Computed values

amorphous SiO₂ surface with 4.1 OH groups per square nanometer, reaction (O)2Si(OEt)2* + H2O → (O)2Si(OH)(OEt)* + EtOH (co-reactant's ligand exchange; following O-H* + Si(OEt)4 → O-Si(OEt)3* + EtOH and then O-H* + O-Si(OEt)3* → (O)2Si(OEt)2* + EtOH; the grafted Si is bonded to two O of the surface), 1.45 nm² surface cell by HSE06-D3(BJ)//r2SCAN+rVV10 (remark: r2SCAN+rVV10 missed its lab check on barriers; one patch of a glass that a learned potential made) → activation barrier (from the adsorbed state) 1.29 eV, transition-state energy (relative to the separated reactants) 0.82 eV, reverse barrier (from the adsorbed products) 1.29 eV
otherwise H-covered Ge(001)-2×1, reaction H2O(g) → OH* + H* (dissociative adsorption; OH goes to the Sn atom and H to the Ge atom) at the two atoms of one dimer (bare Ge and bare Sn), 2.56 nm² cell by HSE06-D3(BJ)//r2SCAN+rVV10 with a ωB97M-V cluster correction (remark: r2SCAN+rVV10 missed its lab check on barriers) → activation barrier (from the adsorbed state) 1.21 eV, transition-state energy (relative to the separated reactants) 0.57 eV, reverse barrier 1.64 eV
bare a-InGaZnO₄, etch step *GaF + HF(g) → *GaF-F + H (on 1 O), where F is shared with In (HF splitting its H-F bond; once the site has reacted with 1 HF), at a site with one Ga that starts bonded to O at 1.87, O at 1.89, O at 1.90, O at 1.94 and F at 2.20 Å, 1.16 nm² cell by HSE06-D3(BJ)//r2SCAN+rVV10 (remark: not checked against measurements; a barrierless path may exist; a higher saddle may lie on the way; one patch of a glass that a learned potential made; the reference surface relaxed to a lower form; the saddle covers only a later part of the step) → activation barrier (from the start of the path) 0.18 eV, transition-state energy (relative to the separated reactants) -0.91 eV, overall barrier (largest rise from any state to a later one) 0.20 eV
bare (111) surface of Cu₂O, etch step SF4(g) → F (on 1 Cu) + SF3 (on 1 O), with the surface's Cu-Cu, Cu-Cu, Cu-Cu, Cu-Cu and Cu-Cu formed, and Cu-Cu, Cu-Cu, Cu-Cu, Cu-Cu and Cu-Cu parted (SF4 breaking its S-F bond), 1.24 nm² supercell by r2SCAN+rVV10 (remark: not checked against measurements; a higher saddle may lie on the way; no saddle was found; the barrier from the intact adsorbed state is unknown; the reference surface relaxed to a lower form; the saddle covers only a later part of the step; the surface is metastable, as it has a lower form) → activation barrier (from the start of the path) 0.00 eV